Calculations on a C atom (bonded to 3 H and N; one of 6 alike) of intact adsorbed HfCp(NMe2)3 on amorphous SiO2 with 4.1 F atoms/nm² (surface concentration Γ = 0.69 nm⁻²) with HSE06 ΔSCF on r2SCAN+rVV10 geometries (remark: its lab check passed, but had no case like this; one small patch, and a learned potential made the glass; the surface is metastable, as it has a lower form) yield a C 1s core ionization energy (relative to the vacuum level of the surface with no adsorbate, calibrated using one experimental peak) of 291.34 eV.
With PBEsol ΔSCF on r2SCAN+rVV10 geometries, we obtain for a C atom (bonded to 2 H, N and C; C-N 1.47 Å, C-C 1.52 Å) of intact adsorbed Hf(NEtMe)4 on Ru(0001) with one hcp-bound O atom per four top-layer Ru atoms (2×2 periodicity) (surface concentration Γ = 0.57 nm⁻²) (remark: its lab check passed, but had no case like this) a C 1s BE (vs. EF, one-point calibration to experiment) of 285.40 eV.